DFT results

r²SCAN+rVV10 run on P2_1/c MoO2(010) on top of Fm-3m ZrO2(111), fit 2 finished: shortest distance across = 1.81 Å, interface dipole = 1.50 eV
r²SCAN with HSE06 band edges run on Pt/In2AsP(110) Schottky junction (remark: this method failed a lab check: a barrier's change between two contacts on one III–V crystal; this method failed a lab check: a barrier's change between two nitrides or other such compounds on Si or Ge) finished: electron barrier = 0.0242 eV, hole barrier = 0.727 eV
r²SCAN+rVV10 run on Im-3m W(100) on I-43m Ca4Al6O13(100) (remark: this method failed a lab check: work of separation) finished: work of separation = 2.55 J/m²
r²SCAN+rVV10 run on P6_3/mmc MoS2(0001) on top of R-3m NaScO2(0001) finished: work of separation = 0.410 J/m², shortest distance across = 3.03 Å, interface dipole = 2.43 eV
r²SCAN+rVV10 with HSE06 band edges run on Fm-3m CaS(100) on I4/mmm K2HgO2(001), fit 2 finished: valence offset (film less substrate) = 0.0225 eV, conduction offset (film less substrate) = 0.131 eV
r²SCAN+rVV10 with HSE06 band edges run on Ibam Ba2ZnSb2(110)/I-42d CuAlSe2(101) finished: valence offset (film less substrate) = 1.88 eV, conduction offset (film less substrate) = 0.187 eV
r²SCAN+rVV10 with HSE06 band edges run on F-43m CdSe(110) on Pm-3m LaAlO3(110) finished: valence offset (film less substrate) = 1.99 eV, conduction offset (film less substrate) = -1.49 eV
r²SCAN+rVV10 with HSE06 band edges run on Pt(111) on Sb2O3(100) (valentinite structure) finished: electron barrier = 1.72 eV
r²SCAN+rVV10 with HSE06 band edges run on R3m Sb2TeSe2(0001)/Fd-3m Ge(111) finished: valence offset (film less substrate) = -0.336 eV, conduction offset (film less substrate) = -0.504 eV
r²SCAN+rVV10 run on I4_1/amd Sn(110) on top of Fm-3m ThSe(100), fit 2 finished: work of separation = 1.21 J/m², shortest distance across = 3.19 Å, contact potential = 1.85 eV
HSE06+SOC run on GaSb/Hg0.375Zn0.625Se0.625Te0.375 on GaSb(110) finished: hole barrier from the first layer into the second = 0.762 eV, theoretical first layer's gap = 0.593 eV, theoretical second layer's gap = 0.760 eV
r²SCAN+rVV10 with HSE06 band edges run on R-3 ZnSnF6(11-20) on P4mm BaTiO3(100) finished: valence offset (film less substrate) = -3.45 eV, conduction offset (film less substrate) = -0.409 eV
r²SCAN+rVV10 with HSE06 band edges run on R-3m NaRhO2(10-11) on Cmcm CaSO4(001), fit 2 finished: valence offset (film less substrate) = 3.30 eV, conduction offset (film less substrate) = -1.67 eV
r²SCAN+rVV10 run on Re(0001)–Mo2C(110) interface finished: work of separation = 4.63 J/m², work of adhesion (at most twice the metal's surface energy) = 4.63 J/m², contact angle = 63.6 degrees, spacing = 1.84 Å
r²SCAN+rVV10 run on Pa-3 PdSb2(100) on top of Fm-3m TiC(100) finished: work of separation = 0.990 J/m², shortest distance across = 2.25 Å, contact potential = 0.0807 eV
r²SCAN+rVV10 with HSE06 band edges run on bilayer with MgI2 on top of Sb2Te3 finished: electron barrier from the lower sheet into the upper = 1.93 eV
r²SCAN+rVV10 run on P-3m1 SnS2(0001) on top of R-3c InF3(0001) finished: work of separation = 0.241 J/m², shortest distance across = 2.93 Å, interface dipole = -0.314 eV
r²SCAN run on osmium disilicide (Cmce, #64) finished: energy of formation = -0.5 eV per atom [measured: formation enthalpy = -24.6 kcal/mol (298 K)]
r²SCAN+rVV10 run on P4_2/mnm RuIn3(001) on top of Fm-3m Rb2PtCl6(100) finished: work of separation = 0.969 J/m², shortest distance across = 2.45 Å, interface dipole = 0.646 eV
r²SCAN run on Ag2InGaSe4 (I-4, #82) finished: strain at the best match to Ge(001) that keeps its symmetry = 6.7 %, smallest cell that fits Ge(001) within 2% = 145 Å², strain at the best simple match to Ge(001) that keeps its symmetry = 6.68 %, strain at the best simple match to Ge(001) = 6.7 %
r²SCAN run on La4Al6O15 (C2/c, #15) finished: net moment = 0.0 μB per atom
r²SCAN+rVV10 run on Fm-3m AcH2(110) on R-3 Ba2BiSbO6(11-20) (remark: this method failed a lab check: work of separation) finished: work of separation = 2.23 J/m²
r²SCAN+rVV10 run on P4_132 Ta3Al2C(110) on top of Fm-3m Au(110) finished: work of separation = 3.94 J/m², shortest distance across = 2.47 Å, contact potential = -0.924 eV
r²SCAN+rVV10 run on Fm-3m NiSi2(110) on top of Fm-3m RbI(110), fit 3 (remark: this method failed a lab check: work of separation) finished: work of separation = 0.388 J/m²